Simulation summary

## C3 N1 Ta2 W2 (Fmm2, no. 42), -4.5% biaxial strain in the (001) plane, other dimensions held
DFT-PBE results
mean distance to the closest neighbouring atom: 2.143 Å
shortest N–X distance (X in the first shell): 2.155 Å
maximum first-shell bond length around nitrogen: 2.173 Å